{"compound": "the transition state of the gas-phase silylation MoO2I2 + Si2Cl6 → MoO2(SiCl3)I + SiCl3I", "system": "singlet path", "method": "ωB97X-D3(BJ)", "bond-breaking Mo···I distance [Å]": 2.80, "order of the breaking molybdenum-iodine bond from Mayer analysis": 0.71, "length of the breaking Si–Si bond [Å]": 2.64, "breaking Si···Si Mayer bond order": 0.54, "distance between the Mo and Si atoms of the bond being made [Å]": 2.84, "Mo–Si Mayer bond order (forming bond)": 0.34}
{"compound": "the gas-phase ligand exchange MoO2F2 + SiH2I2 → MoO2FI + SiH2FI", "method": "ωB97X-D3(BJ)", "length of the new molybdenum–iodine bond in the first reaction product [Å]": 2.58, "Mo–I Mayer bond order in the first product (new bond)": 1.11, "first product's Hirshfeld charge on molybdenum [e]": 0.92, "Si–F internuclear separation for the new bond in the second-listed product [Å]": 1.60, "Si–F Mayer bond order in the second product (new bond)": 1.11, "q(Si) (Hirshfeld, second product) [e]": 0.39}